DFT results

Compound & Space group & System & Theory & Remark & Result \\
\hline
VPd2Cu & P4/mmm & (110) surface, 5.8 Å film & DFT (LDA) & doubtful: it includes the strain energy of another functional's geometry & surface energy 2.46 J/m² \\
δ′-NbN & P6₃/mmc, #194 & Ag_{Nb} center, 1 in 18 & hybrid DFT (HSE06) & - & density of states within about 0.4 eV of the Fermi level 0.166 states/eV per atom \\
AlFe₃Y₂(101̄0) & P6₃/mmc, #194 & 8.9 Å film & hybrid DFT (HSE06) & - & net magnetic moment 1.29 μB per atom \\
Cd₃Mg₂Se₂Te₃(100) & Imm2, #44 & 4.5 Å film & HISS & - & ionization potential 6.35 eV \\